{"formula": "β-gallium(II) sulfide", "sg": "P63/mmc", "case": "nanosheet, 3 monolayers", "xc": "PBE+D3(BJ)", "IP [eV]": 5.8, "measured": "GaS (P63/mmc): ionisation energy 6.5 eV"}
{"formula": "Ge2Si", "sg": "Pmn21", "case": "(100) facet, 8.0 Å thick hydrogen-passivated film", "xc": "PW91", "IP [eV]": 4.6}
{"formula": "CsCdBr3 (cesium cadmium bromide)", "sg": "P63/mmc", "case": "(10-10) facet, thickness t = 6.8 Å", "xc": "GGA-PBE", "IP [eV]": 5.8}
{"formula": "1T-tin disulfide", "case": "nanosheet, 2 monolayers", "xc": "r²SCAN", "IP [eV]": 7.0, "measured": "SnS2 (P-3m1): ionisation energy 6.44 eV (single crystal, 300 K, slight surface contamination, possible band bending, XPS)"}
{"formula": "LiC", "sg": "Immm", "case": "(100) surface, 7.3 Å film", "xc": "optB88-vdW", "IP [eV]": 6.1}
{"formula": "InGaSeTe", "case": "sheet", "xc": "revTPSS", "remark": "doubtful", "IP [eV]": 5.1}
{"formula": "Al3As2Sb", "sg": "I-4m2", "case": "(100) surface, 6.3 Å film", "xc": "rSCAN", "IP [eV]": 5.2}
{"formula": "SnSiO4", "case": "(100) film, about 9 Å thick (on the ordered crystal's own axes)", "xc": "GGA-PBE", "IP [eV]": 7.4}
{"formula": "AlB2N3", "sg": "Imm2", "case": "(100) surface, 6.8 Å film", "xc": "LDA", "IP [eV]": 5.8}
{"formula": "Hf2TiS6", "sg": "C2/m", "case": "sheet, 2 layers", "xc": "LDA", "IP [eV]": 6.3}
{"formula": "cubic cadmium fluoride", "case": "(110) facet, thickness t = 3.8 Å", "xc": "r2SCAN+D3(BJ)", "IP [eV]": 8.1, "measured": "CdF2 (Fm-3m): ionisation energy 11.7 eV (photoemission threshold, Ar-sputtered and annealed surface, UPS)"}
{"formula": "Ge5Si", "sg": "Imm2", "case": "(010) surface, 18.2 Å film, hydrogen-capped", "xc": "PW91", "IP [eV]": 4.3}
{"formula": "Zn2SSe", "sg": "P63mc", "case": "(10-10) surface, 6.7 Å film", "xc": "PBE0@PBE", "IP [eV]": 6.7}
{"formula": "HfSSe", "sg": "P3m1", "case": "nanosheet, 1 ML", "xc": "LDA", "remark": "doubtful", "IP [eV]": 5.9}
{"formula": "wurtzite zinc selenide", "case": "(10-10) facet, thickness t = 6.9 Å", "xc": "rev-vdW-DF2", "IP [eV]": 5.8, "measured": "ZnSe (F-43m): ionisation energy 6.7 eV (sum of band gap and electron affinity)"}
{"formula": "GaAlO3", "sg": "R-3", "case": "(11-20) surface, 7.4 Å film", "xc": "revPBE+D3(BJ)", "IP [eV]": 6.9}